Crystal	Space group	Functional	Volume [Å³ per atom]
wurtz-stannite Cu2MnSiSe4	-	DFT-r2SCAN	21.7
bismuth iron oxide BiFeO	C2/m	DFT-r2SCAN	18.1